{"formula": "BrCl2Ga", "sg": "C2/m", "case": "under an applied pressure of 6 GPa", "xc": "r²SCAN", "computed VBM–CBM gap [eV]": 4.28}